Calculated properties

Within BEEF-vdW, NbS2 (space group R-3m) is found to have a minimum optical phonon frequency ω$_{min}$ at the Γ point (imaginary modes negative) of 202.9 cm^-1.
Within hybrid DFT (HSE06), Hf2TiAlC4 (space group Pmmm) (remark: doubtful: it includes the strain energy of another functional's geometry) is found to have a formation energy of -0.5 eV per atom.
RbLiZnF$_{6}$ (space group P312) was studied in HISS, where its average volume per atom equals 16 Å^3/atom.
Within PET-OMAD-S (machine-learned potential), TiAuAl (space group F$\bar{4}$3m) is found to have a formation energy of -0.5 eV per atom.
IrRhPt$_{10}$ (space group C2/m) was studied in LDA (VWN) (remark: doubtful: it includes the strain energy of another functional's geometry), where its mixing energy relative to RhPt$_{5}$ and IrPt$_{5}$ in the Cmmm structure equals -1.850 meV/atom.
CaTlInCl$_{4}$ (space group Cm) was studied in DFT (LDA) (remark: doubtful: it includes the strain energy of another functional's geometry), where its formation energy equals -1.6 eV per atom.
stannite Cu$_{2}$ZnSiTe$_{4}$ (space group I$\bar{4}$2m) (at 1.5 GPa) was studied in GW (G₀W₀@HSE06), where its computed min. direct gap equals 1.281 eV. As measured, Cu2ZnSiTe4 (tetragonal, I-42m) at ambient pressure has a band gap of 1.47 eV.
MgTl$_{2}$SiS$_{4}$ (space group I$\bar{4}$2m) was studied in DFT (r2SCAN), where its average electron effective mass equals 0.30 m₀.
Ta$_{2}$Ge$_{3}$ (space group I4/mmm) was studied in DFT (LDA), where its D(E) averaged from about 0.2 eV below to about 0.2 eV above E$_{F}$ equals 0.441 states/eV per atom.
HgGaAlS$_{3}$Se (space group P1) (-3% biaxial strain in the (010) plane) was studied in DFT (r2SCAN), where its ΔE vs. the undeformed cell equals 11.05 meV/atom and its average in-plane stress (σ$_{xx}$ + σ$_{yy}$)/2 (tensile > 0) equals -2.551 GPa.
In$_{2}$NAs (space group R3m) (on the lattice of In2NP) was studied in DFT (r2SCAN), where its average nearest-neighbour interatomic distance equals 2.263 Å and its average As-site bond length (4 nearest neighbors) equals 2.521 Å.
Within DFT (r2SCAN), TiAu$_{2}$Zn (space group I4/mmm) (on the lattice of TiPd2Zn) is found to have a D(E) averaged from about 0.2 eV below to about 0.2 eV above E$_{F}$ of 0.632 states/eV per atom, a mean Fermi velocity ⟨v$_{F}$⟩ of 3.546 10⁵ m/s, a directionally averaged bare plasma frequency of 4.140 eV, an ω$_{p}$ (basal plane) of 4.324 eV, a c-axis Drude plasma frequency of 3.746 eV and a directionally averaged resistivity–mean free path product of 12.46 10⁻¹⁶ Ω m².